First-principles data

compound; case; functional; remark; result
S at the Σ11 (113)[1-10] symmetric tilt grain boundary of fcc Cu; one solute per 0.85 nm² of boundary area; RPBE; the same calculation in r2SCAN missed its lab check; segregation energy from a substitutional site in bulk Cu (negative if bound) (most stable site) -0.30 eV
tin at the coincidence-lattice interface of copper (111) with the (0001) face of β-phase Si3N4; most compressed Cu site substituted (one solute per 0.50 nm²), 9:1 commensurate cells, misorientation 0°, Si3N4 strains -0.3% and -0.3%; r2SCAN; "not checked against measurements; an idealized interface, with no sites tried inside the Si3N4"; segregation energy from a substitutional site in bulk Cu (negative if bound) 0.03 eV
S at the Cu(111)/Ta-terminated rock-salt TaN(111) coincidence interface; most compressed Cu site substituted (one solute per 0.72 nm²), 13:9 commensurate cells, misorientation 13.9°, TaN strains -2.3% and -2.3%; r2SCAN; "not checked against measurements; an idealized interface, with no sites tried inside the TaN; the partner has distorted"; segregation energy from a substitutional site in bulk Cu (negative if bound) -1.08 eV
Ta at the coincidence interface of Cu(111) with N-terminated TiN(111); substituting for Cu 0.4 Å from the interface plane, one solute atom per 0.66 nm², matched at 4:3 surface cells, rotated by 30°, TiN strained by -2.4% and -2.4%; r2SCAN; "not checked against measurements; an idealized interface, with no sites tried inside the TiN; the two sides sheared, so it depends on the coverage"; segregation energy from a substitutional site in bulk Cu (negative if bound) -2.48 eV
Cl at the Cu(111)‖3C-SiC(111) coincidence interface, SiC being Si-terminated; solute on an Cu site, 1.2 Å from the interface, 0.72 nm²/solute, 13:9 matched surface cells, rotated 13.9°, SiC strained by -1.4%/-1.4%; r2SCAN; "not checked against measurements; an idealized interface, with no sites tried inside the SiC"; segregation energy from a substitutional site in bulk Cu (negative if bound) -1.56 eV